Computed values

[HSE12] AlIn4As3Sb2 (#8), (010) face, 8.7 Å slab: VBM depth below vacuum = 5.37 eV
[r2SCAN meta-GGA] Ta2Si (I4/mcm), Cr substituting for Si, 1 in 8: mean density of states in a window of roughly ±0.4 eV centred on EF = 0.596 states/eV per atom
[BLYP] Pd2Ni6N (Fm-3m), (111) surface, 12.7 Å film: work function = 4.61 eV
[r2SCAN+SOC] SnCoMg2 (#194), tin-site antimony (Sb(Sn)), 1 in every 8 substituted (remark: doubtful: it includes the strain energy of another functional's geometry): ΔE_sub = -0.53 eV